Simulation summary

Crystal, Space group, Method, Result
cubic YPtAgAu, F4̄3m, r2SCAN meta-GGA, unscreened free-carrier plasma energy ħω_p 5.89 eV; lowest plasmon energy 11.65 eV; interband transition threshold 0.31 eV; localised surface plasmon Q factor (−ε1/ε2) for 633 nm light 1.7; fraction of incident sunlight absorbed by an opaque specimen 30 %; daylight transmittance of a 10 nm film 48 %
cubic TiTaMnFe, F4̄3m, r2SCAN meta-GGA, unscreened free-carrier plasma energy ħω_p 3.51 eV; lowest plasmon energy 10.68 eV; fraction of incident sunlight absorbed by an opaque specimen 44 %; daylight transmittance of a 10 nm film 11 %; ⟨ε2^inter⟩ (800–2500 nm) 17